r2SCAN gives ordered W0.25Mo0.75N in P63mc, hexagonal (under an applied pressure of 7.5 GPa) a volume of 10 Å³ per atom.

LDA gives Ag2In in Cm, monoclinic (+1.2% isotropic strain within the (001) plane) a density of states within about 0.2 eV of the Fermi level of 0.224 states/eV per atom, an energy relative to the unstrained cell of 2.402 meV/atom and a mean in-plane stress, positive in tension of 1.691 GPa.

r2SCAN gives ordered TaAs0.5P0.5 in P-6m2, hexagonal (uniaxial strain ∥ [11-20]: +3%) a density of states within about 0.2 eV of the Fermi level of 0.144 states/eV per atom, an energy relative to the unstrained cell of 9.298 meV/atom and a uniaxial stress, positive in tension of 5.942 GPa.

WC predicts that InO3Sc in R32, rhombohedral has a calculated band gap of 2.7 eV.

PBE gives BiLi2NbO6 in R-3, rhombohedral a bulk modulus of 119 GPa.

PET-OMat-S+D3(BJ) (machine-learned potential) predicts that a sheet of AsSbSTe2 (+0.8% biaxial strain in its plane) has an energy relative to the unstrained cell of 0.736 meV/atom and a mean in-plane stress, positive in tension of 0.528 N/m.

HSE06 predicts that VS2 (vanadium(IV) sulfide) in Imma, orthorhombic has a largest spin moment on one atom of 1.236 μB.

PBE gives YAlO3 (yttrium monoaluminate) in Imma, orthorhombic (-1% isotropic strain within the (001) plane) a mean electron effective mass of 0.80 electron masses.